## monoclinic O2Zr, Pd substitutional on Zr (PdZr)
r²SCAN results
remark: the spin is unsure
local moment on the Pd atom (charge -3, in its PAW sphere): 0.73 μB